Computed values

According to PBEsol ΔSCF on r²SCAN+rVV10 geometries, a surface As atom (bonded to 3 In, and to Hf of the adsorbate; 0.2 Å below the adsorbate-free surface's top heavy atom) beside the adsorbed product of the step Hf(NMe2)4 → Hf(NMe2)3* + NMe2* on bare (110) face of InAs (coverage 0.64 per nm²) (remark: its lab check passed, but had no case like this; its calibration, in a metal, may not carry over; the product may have lower forms) has an As 3d5/2 BE (vs. E_vac of the adsorbate-free surface, one-point calibration to experiment) of 45.41 eV. According to HSE06 ΔSCF on r²SCAN+rVV10 geometries, a surface As atom (bonded to 3 Ga, and to C of the adsorbate; 0.4 Å below the adsorbate-free surface's top heavy atom) beside intact adsorbed hexafluoroacetylacetone (enol) on bare (110) face of GaAs (coverage 0.74 per nm²) (remark: its lab check passed, but had no case like this; its calibration, in a metal, may not carry over) has an As 3d5/2 BE (vs. E_vac of the adsorbate-free surface, one-point calibration to experiment) of 46.34 eV.